Computed values

compound; symmetry; system; functional; binding energy Eb of one inserted He atom [eV]; ΔV_rel(He_i) [Å³]; change in total cell magnetisation on addition of one helium atom [Bohr magnetons]
La3Nb2N6; I4/mmm; interstitial He; LDA; -0.64; 2.8; 0.00